Computed values

| Formula | Case | Functional | Remark | Initial-state In 1s binding-energy shift (relative to its element's mean in the defect-free film) [eV] | Initial-state In 1s binding-energy shift (relative to the same atom without the defect) [eV] |
|---|---|---|---|---|---|
| low-density non-crystalline InGaZnO4 (mass density 5.53 g/cm³) | In atom (bonded to 5 O; 3.81 Å from the defect) at interstitial H (charge -1; as H on metal; nearest metals In at 1.9 Å, In at 2.0 Å, In at 3.6 Å, In at 3.7 Å and In at 3.7 Å) | DFT-r2SCAN | not checked against measurements; a learned potential made the glass; usually not the lowest form at this charge; without the cell's charged background, about 0.2 eV higher per unit of positive charge; with the core hole its sign may differ | 0.07 | -0.06 |